r2SCAN+U predicts that KFeSi2O6 in P1 has a mass density of 2.67 g/cm³. As measured, KFeSi2O6 (Fe-leucite (tetragonal), I41/a) has a density of 2.695 g/cm³ (298 K).

r2SCAN+U gives Cs₂FeScO₄ in C2 a mass density of 4.56 g/cm³ and an E_compound − E_competing phases of 9 meV/atom.

r2SCAN+D4 predicts that B2H6 in C2/m has a mass density of 0.63 g/cm³. Measurements on B2H6 (phase not stated) find a density of 0.577 g/cm³ (90 K).

DFT-PBE gives K2HgSnSe4 in I-42m a mass density of 4.87 g/cm³, an E_compound − E_competing phases of -1 meV/atom and a cohesive energy (E_coh) of 2.67 eV atom⁻¹. Experiment gives K2HgSnSe4 (tetragonal) a density of 5.256 g/cm³ (calculated from X-ray cell).